DFT results

Ca2PaIr2 [C2/c] by r2SCAN => abs(CQ) for Ir 371 MHz, highest pure quadrupole resonance frequency of iridium 208 MHz